Calculated properties

1. H interstitial near the nitrided SiO₂/4H-SiC interface on the polar faces, 4.9 Å into the 4H-SiC from interface 1, the Si face, (0001), of 4H-SiC against nitrided SiO2, bonded to 1 C + 1 Si at charge +1, bonded to 4 Si at charge -1: HISS (remark: one site in one model; a metastable level in HSE06; the same calculation in HSE06 missed its lab check) position of the +1/0 charge transition level relative to the valence-band maximum of 4H-SiC 2.76 eV